L11 PtCu; PBE; a-axis length 2.730 Å; c-axis length 12.95 Å; density 15.41 g/cc; average nearest-neighbor distance ⟨dNN⟩ 2.673 Å; min. internuclear distance 2.673 Å; vs observed: a = 2.7, c = 12.9 Å (L1_1 (rhombohedral, ordered)); PtCu (hongshiite, R-3m): density = 15.75 g/cm³
gamma′-NbCo₃; PBEsol; a-axis length 3.591 Å; density 9.675 g/cc; average nearest-neighbor distance ⟨dNN⟩ 2.539 Å; min. internuclear distance 2.539 Å
MgCd2ZnSe4 (I-4), Al substituting for Mg, 1 in 4; PBE; a-axis length 6.057 Å; c-axis length 12.00 Å; average distance from the impurity site to the 4 nearest atoms 2.466 Å; lattice volume change on a per-atom basis 0.421 %
TaW₃C₄ (Pmm2); PBEsol; a-axis length 2.926 Å; b-axis length 5.685 Å; c-axis length 5.075 Å